formula  symmetry  case  method  remark  result
a shorted capacitor of tetragonal (P4mm) PbTiO3 (001) between Pt(001) electrodes  -  17 cation planes thick, ending in TiO2, fcc Pt strained to fit the film, abrupt single-domain model, with Zr in place of all the outermost cations at its top interface, polarized away from the top interface  r2SCAN+rVV10  not checked against measurements  out-of-plane electric field in the film (negative if it opposes the polarization) 0.1 MV/cm
ruthenium aluminide  Pm3̄m  sulfur trapped by the ruthenium vacancy, 7 Ru and 4 Al neighbouring S, after migration of one Al from its own sublattice to that of Ru, energy to create the vacancy included, S supplied by H₂S liberating H₂, Ru removed to a pure Ru reservoir  r2SCAN+rVV10 on rescaled r2SCAN geometries  not checked against measurements  solution energy (without zero-point energy) 1.28 eV; solution energy (with zero-point energy from r2SCAN) 1.19 eV
amorphous SiO2 with 4.1 OH per nm², carrying the product of O-H* + Mo(C6H6)2 → O-Mo(C6H6)(C6H6·H)*  -  H2 adsorbed, 1.45 nm² cell, gas at 10 Pa  transition-state theory on optB88-vdW//r2SCAN+rVV10  not checked against measurements; one patch of a glass that a learned potential made; the precursor's own reaction is doubtful; the slab has a lower form  log10 of the equilibrium fractional coverage by the intact molecule, ignoring reactions (250 °C) -7.9
aqueous [RuF2(H2O)4]²⁺  -  octahedral, triplet  B3LYP-D4/C-PCM with no outer waters  -  bond length from Ru to F 1.860 Å; bond length from Ru to water 2.027 Å